[r²SCAN] Zr8C4N3 (space group C2/m): stiffness matrix element C46 = 0.3 GPa
[r²SCAN] monoclinic Co5Ir3 (space group C2/c, No. 15): stiffness matrix element C11 = 419 GPa, stiffness matrix element C12 = 161 GPa, stiffness matrix element C13 = 188 GPa, stiffness matrix element C22 = 411 GPa, stiffness matrix element C23 = 195 GPa, stiffness matrix element C33 = 397 GPa